Simulation summary

[HISS] alpha-quartz SiO₂ (space group P3₂21), phosphorus atom occupying an oxygen lattice site (P_O), total magnetic moment 1 μB for q = +4 and 0 μB for q = +3, metastable configuration at q = +4 (remark: it has rearranged away from the named sites; one charge is never the lowest (negative U); an unsure charge correction; such values missed their lab check): ΔE_rel at q = +4, initial geometry q = +3 = 2.40 eV, ΔE_rel at q = +3, initial geometry q = +4 = 2.85 eV
[ωB97X-D3(BJ)] gaseous SeOF3, name: trifluorooxoselenium: Se–O separation = 1.576 angstrom, shortest Se–F bond length (central atom to ligand) = 1.699 angstrom, largest Se–F separation between centre and ligand = 1.785 angstrom, min ∠F-Se-F = 89 deg, largest fluorine–selenium–fluorine bond angle = 146 deg, F-Se-O bond angle (min.) = 106 deg
[r²SCAN+rVV10] Sn-substituted ZrO₂ with the tetragonal P42/nmc structure and an Sn cation fraction of 18.8%, zero pressure, one Zr₂₆Sn₆O₆₄ SQS: CN_eff(Sn) = 5.5, mean bond length around Sn = 2.055 angstrom, CN_eff(Zr) = 6.4, mean bond length around Zr = 2.142 angstrom, CN_eff(O) = 3.1, mean bond length around O = 2.126 angstrom
[PBE0-D3(BJ)/SMD//B3LYP-D4] H₃PO₄-mediated Si–N bond scission in the SiCN model cluster Si(NH₂)₃-NHCH₃ in water, extra explicit waters: 3, etchant: 1 M, mechanism: associative (remark: this method missed its lab check): ΔG(separated reactants → reactant complex) at 25 °C = -39.0 kJ/mol, Gibbs free energy of the first transition state (Si-O bond formation and H transfer) relative to the separated reactants at 25 °C = -12.3 kJ/mol, ΔG for forming the first intermediate, an adduct, from the separate reactants at 25 °C = -96.4 kJ/mol, Gibbs free energy of the second transition state (H transfer) relative to the separated reactants at 25 °C = -73.4 kJ/mol, G_rel of intermediate 2 (adduct, 25 °C, reference: reactants at infinite separation) = -78.8 kJ/mol, Gibbs energy ΔG of transition state 3 (silicon–oxygen bond formation) at 25 °C with respect to the reactants at infinite separation = -55.5 kJ/mol
[PBEsol on HSE06 geometries] α-Al₂O₃, hafnium atom occupying an aluminum lattice site (Hf_Al), charge 0, spin 1/2, about C3 symmetry, nucleus: Al with 6 O at 1.82 to 1.99 Å, 2.91 Å from the atom with the most spin, mean of 3 alike (remark: the sign means little, as η is near 1): ²⁷Al CQ = -2.43 MHz
[r²SCAN+rVV10] clean Si(111)-2×2 with adatoms, band of the rock of SiH2 bonded to C and Si (mixed with the motion of the slab's own bonds; one mode per cell) at the reacting site after the step SiH3CH3(g) → SiH2CH3* + H* (at an adatom and the nearest rest atom (bare Si and bare Si)), cell covering 1.5 square nanometres (remark: the product may have lower forms): ν̃_harm = 444 1/cm
[DD-RSH-CAM] 2H-WSe₂ (space group P6₃/mmc), carbon atom occupying a tungsten lattice site (C_W) (remark: a charge may not be stable): trap level Et − Ev (+/0) = 0.06 eV, donor ionization energy (+/0) = 1.45 eV, trap level Et − Ev (−/2−) = 1.24 eV, trap depth Ec − Et (−/2−) = 0.27 eV
[HSE] charge-compensated La/Ti co-doped polar orthorhombic Hf₀.₅Zr₀.₅O₂ (Pca2_1) with La on 6.25% and Ti on 3.12% of cation sites and vacancies on 1.56% of O sites, σ = 0, Zr₁₅Hf₁₄La₂TiO₆₃ SQS (one configuration), monodomain, direction 1 = longest axis, direction 3 = +P defined from the fluorite structure (remark: not checked against measurements): piezoelectric constant e33 = -1.51 C/m2, piezoelectric constant e31 = -2.35 C/m2, piezoelectric constant e32 = -1.78 C/m2, piezoelectric constant e15 = -0.47 C/m2, piezoelectric constant e24 = 0.52 C/m2